DFT results

- IrRh<sub>4</sub> [R-3m], rhodium-site palladium (next to 3 Ir and 9 Rh), 1/28 substitution: r2SCAN meta-GGA density of states within about 0.4 eV of the Fermi level 1.247 states/eV per atom
- Fe<sub>2</sub>Co<sub>3</sub>Pt<sub>2</sub> [C2/m]: HISS calculated band gap 0.00 eV
- Ti<sub>5</sub>ZnAl<sub>2</sub> [C2/m], aluminum-site tin, 1/8 substitution: r2SCAN meta-GGA density of states within about 0.4 eV of the Fermi level 0.954 states/eV per atom
- (100)-oriented UPS surface [P4/nmm], 5.6 Å thick film: PBEsol+D4 (remark: doubtful: it includes the strain energy of another functional's geometry) surface energy 1.83 J/m²
- CrTe<sub>2</sub>I [C2/m], isolated sheet, 1 monolayer: r²SCAN+rVV10 largest spin moment on one atom 3.326 μB
- (11-20)-oriented Zn<sub>4</sub>SSe<sub>2</sub>Te surface [R3m], 8.0 Å thick film: DFT (PBEsol) surface energy 0.33 J/m²
- (100)-oriented Sr<sub>2</sub>SiO<sub>4</sub> surface [P2<sub>1</sub>/m], 10.4 Å thick film: SCAN+rVV10 (remark: doubtful: it includes the strain energy of another functional's geometry) surface energy 0.86 J/m²
- Sr2Ta2O7 [C2/m], (110) surface, 16.7 Å film: MACE-MPA-0 (machine-learned potential) surface energy 0.61 J/m²
- LaY<sub>3</sub>Si<sub>4</sub> [Amm2]: r2SCAN meta-GGA volume 22.8 Å³ per atom
- Cs<sub>4</sub>O<sub>5</sub>At [I4]: r2SCAN meta-GGA lattice constant a 9.094 Å, lattice constant c 6.020 Å
- Ti<sub>4</sub>GaC<sub>2</sub>S [P-6m2], gallium-site zinc, 1/4 substitution: r2SCAN meta-GGA lattice constant a 3.134 Å, lattice constant c 12.30 Å, mean distance from the doped site to its 12 nearest neighbours 2.985 Å, change in volume per atom 0.200 %
- cubic Ba2 Co1 O6 Ta1 [Fm$\bar{3}$m, cubic], tungsten atom occupying a tantalum lattice site, site fraction 1/4: DFT (PBEsol) lattice constant a 8.026 Å, mean distance from the doped site to its 6 nearest neighbours 1.927 Å, change in volume per atom 5.141 %
- (001)-oriented IrBiSe surface [P2<sub>1</sub>3], 6.3 Å thick film: HSE06 hybrid DFT calculated band gap 0.83 eV
- MnFe<sub>3</sub>PtPd [Pmm2]: PET-OMat-S (machine-learned potential) formation energy -0.05 eV per atom
- Cs<sub>2</sub>HOCl, (010) surface slab, thickness t ≈ 9 Å (ordered-cell indices), Tl substitution at the outermost Cs sites: r2SCAN meta-GGA calculated band gap 3.99 eV
- La<sub>4</sub>SbSe<sub>2</sub>S [Imma]: r2SCAN meta-GGA density of states within about 0.4 eV of the Fermi level 0.519 states/eV per atom